compound; system; functional; remark; result
hydroxylated (1̄11) surface of monoclinic HfO₂ with 2.3 terminal OH/nm² and 2.3 bridging OH/nm²; "band of the bend of OH bonded to two Hf (the highest in wavenumber of 3 such; 2 modes per cell) at the reacting site before the step O-H* + HfCp2Cl2 → O-Hf(C5H5)2Cl* + HCl, 1.3 nm² surface cell"; r2SCAN+rVV10; "such values missed their lab check in r2SCAN+rVV10; other bonds also changed, which the equation doesn't show"; "harmonic band position averaged over modes with intensities as weights 830 cm-1; harmonic wavenumber ν̃ of the deuterated analogue (D instead of H) 616 cm-1"
SiO₂(101) (α-cristobalite, 4.9 single silanols/nm²); "band of the rock of CH3 bonded to N (mixed with the antisymmetric N-C stretch of CH3 bonded to N; the 4th highest in wavenumber of 4 such; 4 modes per cell) at the reacting site after the step O-H* + SiMe2(NMe2)2 → O-SiMe(NMe2)2* + CH4, 1.6 nm² surface cell"; rev-vdW-DF2; "such values missed their lab check in r2SCAN+rVV10; the product may have lower forms"; harmonic band position averaged over modes with intensities as weights 1072 cm-1